DFT results

Within r2SCAN ΔSCF, an O atom (neighbours Ga at 1.86 Å (which has 3 O), Zn at 1.88 Å (4 O), In at 2.23 Å (6 O), Zn at 2.31 Å (5 O); 2.87 Å from the defect) at interstitial H (charge -1; as H on metal; nearest metals Ga at 1.6 Å, Zn at 2.4 Å, Ga at 3.3 Å, Zn at 3.4 Å and Zn at 3.5 Å) in low-density amorphous InGaZnO4 (4.75 g/cm³) (remark: not checked against measurements; a learned potential made the glass; usually not the lowest form at this charge; without the cell's charged background, about 0.2 eV higher per unit of positive charge) is found to have a XPS chemical shift ΔEb of the O 1s level relative to its mean in the defect-free film of -0.10 eV.